We ran vdW-DF-C09 on AuIn3Pd5 (P63/mcm, No. 193) and found that its density of states within about 0.4 eV of the Fermi energy is 0.353 states/eV per atom. When the (010) surface of Ca2O6OsSc (P21/c, No. 14) (slab thickness = 5.6 Å) is calculated with HSE06 (remark: not the ground state), the surface energy is 1.45 J/m². When a Sb dopant on a Se site (SbSe) (site 2 of 5) in Mo2Nb2S3Se5 (P3m1, No. 156) (1/15 substitution) is calculated with HSE06, the density of states within about 0.4 eV of the Fermi energy is 0.501 states/eV per atom. When the (101) surface of SbTi3 (I4/mcm, No. 140) (slab thickness = 11.6 Å) is calculated with r2SCAN+SOC (remark: doubtful: it includes the strain energy of another functional's geometry), the surface energy is 1.55 J/m². We ran r²SCAN on Al2Pd7Sr3 (R-3m, No. 166) and found that its a is 5.676 Å, its lattice parameter c is 25.16 Å, its ρ_calc is 7.535 g cm⁻³, its average nearest-neighbor distance ⟨dNN⟩ is 2.718 Å and its shortest interatomic distance is 2.496 Å. We ran HSE06 on the (001) surface of Mo2TaTi (Cmcm, No. 63) (slab thickness = 9.0 Å) and found that its density of states within about 0.2 eV of the Fermi energy is 0.742 states/eV per atom. When the (010) surface of MnFe5Al6 (Cmmm) (12.1 Å film) is calculated with r²SCAN, the net magnetization is 1.14 μB per atom. When the (010) surface of NiRhY3 (P21/m, No. 11) (slab thickness = 3.9 Å) is calculated with r²SCAN, the work function φ is 2.80 eV. We ran PBEsol+DMFT on a Zn dopant on a Ge site (ZnGe) in Co6Ge2Si (P-62m, No. 189) (1/6 substitution) and found that its largest lasting magnetic moment of any d shell in the paramagnetic regime is 0.623 μB and its maximum short-time (τ = 0) d-shell moment is 1.492 μB. When a sheet of PdZrMoSe6 (Cm) (1 layer) is calculated with r2SCAN+D3(BJ), the cleavage energy is 0.47 J/m². When a Cu dopant on a Co site (CuCo) in CoMn3 (Pm-3m, No. 221) (1/8 substitution) is calculated with r²SCAN (remark: doubtful), the density of states within about 0.4 eV of the Fermi energy is 0.609 states/eV per atom, the spin polarisation in the vicinity of the Fermi level is -14.06 %, the net spin magnetisation per cell is 3.058 μB and the max. atomic spin moment ms is 2.731 μB. We ran HSE06 on K2NiF4-type Ca2O4Si and found that its calculated largest energy gap near the Fermi level is 6.201 eV and its calculated energy gap between occupied and unoccupied states is 6.201 eV.